Calculated properties

BeZnTe2 (space group P3m1) by M05 -> computed VBM–CBM gap 3.35 eV